Calculated properties

Formula  Case  Theory  Remark  Result
a-HfO₂ with an OH site density of 6.7 sites/nm²  reaction O-[C4H12NSi]* + HfCp2Cl2 → O-Hf(C5H5)2Cl* + [C4H12NSi]Cl (HfCp2Cl2 = dichlorobis(cyclopentadienyl)hafnium) at a full inhibitor layer of bis(dimethylamino)dimethylsilane (bound by SiMe2(NMe2)2 + H* → SiC4H12N* + C2H7N; 1.7 per nm²), 1.19 nm² cell, gas at 10 Pa  transition-state theory on r2SCAN+rVV10  not checked against measurements; from a constrained structure, not a true saddle; one patch of a glass that a learned potential made; the final products' energy is unknown; with estimated vibrations  log10 of net reaction events per site per second at 150 °C, disregarding competing reactions -38.5; log10 of net reaction events per site per second at 250 °C, disregarding competing reactions -31.2; log10 of net reaction events per site per second at 350 °C, disregarding competing reactions -26.2
clean ruthenium (0001) surface  reaction Hf(OtBu)4 → C16H35HfO4* + H* (by C-H scission; Hf(OtBu)4 = tetrakis(tert-butoxo)hafnium) at a full inhibitor layer of butanal (bound by butanal → C4H7O* + ½ H2; 3.8 per nm²), 1.57 nm² cell, gas at 10 Pa  transition-state theory on rev-vdW-DF2//r2SCAN+rVV10  not checked against measurements; assumes that the H is carried off; the inhibitors move aside, over an unknown barrier; with estimated vibrations  log10 of net reaction events per site per second at 150 °C, disregarding competing reactions -15.4; log10 of net reaction events per site per second at 250 °C, disregarding competing reactions -13.5; log10 of net reaction events per site per second at 350 °C, disregarding competing reactions -12.3
amorphous SiO2 with 4.1 OH per nm²  reaction Mo(CO)6 → Mo(CO)5* + CO at a full inhibitor layer of pivalic acid (bound by tBuCOOH + OH* → C5H9O2* + H2O; 2.8 per nm²), less one molecule per cell,, 1.45 nm² cell, gas at 10 Pa  transition-state theory on HSE06-D3(BJ)//r2SCAN+rVV10  not checked against measurements; one patch of a glass that a learned potential made; the slab has a lower form; with estimated vibrations  log10 of net reaction events per site per second at 150 °C, disregarding competing reactions -8.3; log10 of net reaction events per site per second at 250 °C, disregarding competing reactions -6.6; log10 of net reaction events per site per second at 350 °C, disregarding competing reactions -5.5
a-Al₂O₃ with an OH site density of 7.2 sites/nm²  reaction Mo(CO)6 → Mo(CO)5* + CO at a full inhibitor layer of HCOOH (bound by HCOOH + OH* → CHO2* + H2O; 4.5 per nm²), less one molecule per cell,, 1.11 nm² cell, gas at 10 Pa  transition-state theory on ωB97M-V//r2SCAN+rVV10  not checked against measurements; one patch of a glass that a learned potential made; the slab has a lower form; with estimated vibrations  log10 of net reaction events per site per second at 150 °C, disregarding competing reactions -7.4; log10 of net reaction events per site per second at 250 °C, disregarding competing reactions -5.9; log10 of net reaction events per site per second at 350 °C, disregarding competing reactions -4.9
amorphous Si₃N₄ surface with 4.3 NH₂ nm⁻² and 4.3 NH nm⁻²  reaction N-H* + HfCp(NMe2)3 → N-Hf(C5H5)(NMe2)2* + HNMe2 (HfCp(NMe2)3 = (cyclopentadienyl)tris(dimethylamido)hafnium) at a full inhibitor layer of acetylacetone (enol) (bound by Hacac + NH2* → C5H7O2* + NH3; 3.4 per nm²), 1.16 nm² cell, gas at 10 Pa  transition-state theory on r2SCAN+rVV10  not checked against measurements; from a constrained structure, not a true saddle; its edge-sharing tetrahedra may be unusually reactive; one patch of a glass that a learned potential made; the final products' energy is unknown; the slab has a lower form; with estimated vibrations  log10 of net reaction events per site per second at 150 °C, disregarding competing reactions -89.4; log10 of net reaction events per site per second at 250 °C, disregarding competing reactions -73.1; log10 of net reaction events per site per second at 350 °C, disregarding competing reactions -62.1
bare W(110)  reaction Ru(EtCp)(dmpd) → C14H19Ru* + H* (by C-H scission; Ru(EtCp)(dmpd) = (2,4-dimethylpentadienyl)(ethylcyclopentadienyl)ruthenium), 1.13 nm² cell, gas at 10 Pa  transition-state theory on rev-vdW-DF2//r2SCAN+rVV10  this method missed its lab check on sticking probabilities; crowded by its periodic images; from a constrained structure, not a true saddle; other bonds change too; the adsorbed molecule has a nearly broken bond; with estimated vibrations  log10 of net reaction events per site per second at 150 °C, disregarding competing reactions -10.1; log10 of net reaction events per site per second at 250 °C, disregarding competing reactions -5.4; log10 of net reaction events per site per second at 350 °C, disregarding competing reactions -2.2; log10 of net reaction events per site per second at 450 °C, disregarding competing reactions 0.1
bare TiN(100) slab  reaction TiCl4 → TiCl3* + Cl* at a full inhibitor layer of bis(dimethylamino)dimethylsilane (bound by SiMe2(NMe2)2 → SiC4H12N* + C2H6N*; 1.1 per nm²), 1.78 nm² cell, gas at 10 Pa  transition-state theory on r2SCAN+rVV10  not checked against measurements; the product can fall back, so it assumes a further step that takes 1 s; with estimated vibrations  log10 of net reaction events per site per second at 150 °C, disregarding competing reactions 2.5; log10 of net reaction events per site per second at 250 °C, disregarding competing reactions 2.2; log10 of net reaction events per site per second at 350 °C, disregarding competing reactions 2.0
Mo(110), with half a layer of O in threefold hollows (2×1)  reaction Ru(dmbd)(CO)3 → Ru(dmbd)(CO)2* + CO* (Ru(dmbd)(CO)3 = tricarbonyl(2,3-dimethylbutadiene)ruthenium), 1.12 nm² cell, gas at 10 Pa  transition-state theory on optB88-vdW//r2SCAN+rVV10  r2SCAN+rVV10 missed its lab check on sticking probabilities; includes a rearrangement of the surface; the product can fall back, so it assumes a further step that takes 1 s; the product is barely a minimum  log10 of net reaction events per site per second at 150 °C, disregarding competing reactions -2.1; log10 of net reaction events per site per second at 250 °C, disregarding competing reactions -1.5; log10 of net reaction events per site per second at 350 °C, disregarding competing reactions -2.7; log10 of net reaction events per site per second at 450 °C, disregarding competing reactions -4.6
clean copper (111) surface  reaction C6H9* + H2O → hexyne + OH* at a full inhibitor layer of 3-hexyne (bound by hexyne → C6H9* + ½ H2; 2.7 per nm²), 1.48 nm² cell, gas at 10 Pa  transition-state theory on r2SCAN+rVV10  this method missed its lab check on layers' densities and losses; a higher saddle may lie on the way; the loss may only thin the layer  log10 of net reaction events per site per second at 150 °C, disregarding competing reactions -1.9; log10 of net reaction events per site per second at 250 °C, disregarding competing reactions -1.1; log10 of net reaction events per site per second at 350 °C, disregarding competing reactions -0.8; log10 of net reaction events per site per second at 450 °C, disregarding competing reactions -0.6